DFT results

* Au3SnSb2 (space group I4/mmm), (100) surface, 4.0 Å film: PBEsol surface energy σ 0.61 J/m^2
* YSc4Pd5 (space group P4/mmm), (110) surface, 9.4 Å film: HSE06 (remark: doubtful: it includes the strain energy of another functional's geometry) surface energy σ 1.17 J/m^2
* (0 1 0) Sn2Al2La3 surface (space group Immm), 9.1 Å slab: HSE06 (remark: doubtful: it includes the strain energy of another functional's geometry) surface energy σ 1.18 J/m^2
* (1 1 0) Cu2AgAu surface (space group Pmmm), 4.4 Å slab: r2SCAN+SOC surface energy σ 1.14 J/m^2